{"formula": "SiO2/strained-Si0.75Ge0.25(001) (in-plane lattice constant of Si)", "case": "Si atom (bonded to 3 O at 1.63 to 1.65 Å and 1 Si at 2.52 Å; 1.3 Å from the defect's centre; 4.7 Å into the amorphous SiO2 from the interface) at an O vacancy (charge 0; 5.6 Å into the amorphous SiO2 from the interface) in a stack", "xc": "PBEsol ΔSCF on HSE06 geometries", "remark": "atoms' shifts narrowly missed their lab check; one small model of the interface; the alloy is an ordered stand-in; the frozen core made Si's shifts 12% too large in test molecules; includes this model's interface dipole", "Si 2p core-level shift (CLS) from the mean binding energy inside the Si0.75Ge0.25 in the absence of the defect [eV]": 3.26, "Si 2p core-level shift in the initial-state approximation, relative to the average for atoms inside the Si0.75Ge0.25 in the absence of the defect [eV]": 1.59, "screening contribution to the Si 2p core-level shift, referenced to the average inside the Si0.75Ge0.25 without the defect [eV]": 1.67}
{"formula": "SiO2 on Si(111)", "case": "Si atom (bonded to 4 O at 1.59 to 1.65 Å; 4.0 Å from the defect's centre; 2.2 Å into the amorphous SiO2 from the interface) at an O dangling bond (backed by one Si) (charge +1; 4.2 Å into the amorphous SiO2 from the interface) in a stack", "xc": "r2SCAN ΔSCF on HSE06 geometries", "remark": "atoms' shifts narrowly missed their lab check; one small model of the interface; atoms move off their sites; the defect has rebonded away from its first site; a final state kept from drawing electrons into an empty level; the frozen core made Si's shifts 12% too large in test molecules; includes this model's interface dipole; not converged with the cell's size", "Si 2p binding energy shift with respect to the average in the interior of defect-free silicon [eV]": 4.08}
{"formula": "4H-carborundum", "case": "Au on the Si site, 4H polytype, charge -3, on the Si site with 4 C at 1.89 to 1.90 Å, atom: Si with 4 C at 1.79 to 1.91 Å, 3.1 Å from the defect", "xc": "r2SCAN ΔSCF", "remark": "such values missed their lab check; the frozen core may make Si's shifts 10 to 20% too large", "Si 2p binding energy shift with respect to the corresponding site in the pristine bulk [eV]": -1.45, "Si 2p binding energy minus its site-averaged value in the defect-free lattice [eV]": -1.43, "initial-state term of ΔEB(Si 2p) (defective minus perfect crystal, same site) [eV]": -1.42, "final-state relaxation contribution to the Si 2p BE shift from the perfect-lattice value at the same site [eV]": -0.03}
{"formula": "nitrided SiO2 on the polar faces of 4H-SiC", "case": "Si atom (bonded to 1 H at 1.46 Å, 2 O at 1.62 to 1.65 Å and 1 N at 1.72 Å; bonded to the added H; 1.8 Å into the amorphous SiO2 from the interface at the Si face (0001) of 4H-SiC) at an O vacancy with added 2 H (charge 0; 1.3 Å into the amorphous SiO2 from the interface at the Si face (0001) of 4H-SiC) in a stack", "xc": "r2SCAN ΔSCF on HSE06 geometries", "remark": "atoms' shifts narrowly missed their lab check; one small model of the interface; the frozen core made Si's shifts 12% too large in test molecules", "XPS binding-energy shift of Si 2p from the same atom's defect-free value [eV]": -0.60}